DFT results

Compound	Symmetry	Method	Calculated VBM–CBM gap [eV]
cubic K2SBr6	Fm-3m, #225	HSE06	2.23